Compound; Symmetry; Functional; Result
Sc2Au4Al3; Cmce; r²SCAN; density of states at the Fermi level 0.36 per eV per atom
Sr2CuZn3Sn4; P-4m2; r²SCAN; "average Bader charge of Sr 1.40 e; average Bader charge of Cu -0.28 e; average Bader charge of Zn -0.16 e; average Bader charge of Sn -0.51 e"
Na2FeGeF6; P1; r²SCAN+U; "average Bader volume per Na atom 8.3 Å³; average Bader volume per Fe atom 10.1 Å³; average Bader volume per Ge atom 14.7 Å³; average Bader volume per F atom 15.5 Å³"
NaYIn2Br6; R3; r²SCAN+rVV10; "number of electrons in occupied 4d states per Y atom 1.7; number of electrons in occupied 5s states per In atom 2.0; band center ε_5s − E_VBM of occupied In states -2.01 eV; number of electrons in occupied 5p states per In atom 0.8; number of electrons in occupied 4p states per Br atom 5.4; band center ε_4p − E_VBM of occupied Br states -2.08 eV"
Cu3AsO4; I-42m; HSE; "calculated direct gap E_g^dir 0.56 eV; calculated E_g (with SOC) 0.40 eV; calculated smallest direct gap including spin–orbit coupling (SOC) 0.49 eV"
Y4Ni2AlGe4; C2/m; r²SCAN; bulk modulus K 98 GPa
Zr4Co2Zn5; P2/m; r²SCAN; maximum integrated spin magnetization within an atomic sphere 0.81 μ_B
Ni15Cu4Ge; P4/mmm; r²SCAN; "Drude plasma frequency 4.01 eV; square root of the mean-square Fermi velocity 3.05 ×10⁵ m/s; figure of merit ρ_0λ 11.7 ×10⁻¹⁶ Ω m²; minimum unscreened plasma frequency 3.61 eV; Drude plasma energy (maximum over directions) 4.19 eV; ρλ along the most favorable axis 10.4 ×10⁻¹⁶ Ω m²"
Ca2AgAu2; Immm; r²SCAN; "reflectivity (450 nm) 52 %; reflectivity (550 nm) 63 %; reflectivity (633 nm) 69 %; reflectivity (650 nm) 70 %"
Ba6Ge2I3Cl; C2/m; r²SCAN+rVV10; density of states at the Fermi level 0.13 per eV per atom
DyNiSn; P-62m; r²SCAN; (ρλ)_max (worst transport axis) 38.4 ×10⁻¹⁶ Ω m²
RbCoNbS3; P21/m; r²SCAN; "average Bader charge of Rb 0.82 e; average Bader charge of Co 0.49 e; average Bader charge of Nb 1.82 e; average Bader charge of S -1.04 e"
YMg3Al8; P3m1; r²SCAN; density of states at the Fermi level 0.31 per eV per atom
CmHAt2; P63/mmc; r²SCAN+rVV10; Cm-site μ_spin magnitude (incl. SO coupling) 6.26 μ_B
CoPt4Be; P4/mmm; r²SCAN; "J_s 0.41 T; spin polarisation at the Fermi level -41 %"
LaIn8; I4/mmm; r²SCAN; "Drude plasma frequency 5.34 eV; square root of the mean-square Fermi velocity 7.26 ×10⁵ m/s; figure of merit ρ_0λ 13.8 ×10⁻¹⁶ Ω m²; minimum unscreened plasma frequency 5.16 eV; Drude plasma energy (maximum over directions) 5.68 eV; ρλ along the most favorable axis 12.1 ×10⁻¹⁶ Ω m²"